amorphous SiO2 with 4.1 OH per nm², C atom (bonded to 2 H, C and Al; one of 3 alike) of intact adsorbed AlEt3, coverage 0.69 per nm² by PBEsol ΔSCF on r2SCAN+rVV10 geometries (remark: its lab check passed, but had no case like this; one small patch, and a learned potential made the glass; the surface is metastable, as it has a lower form; at best metastable, as a reacted form is lower) -> core-level C 1s binding energy (from the vacuum level of the adsorbate-free surface, calibrated to one measured line) 288.47 eV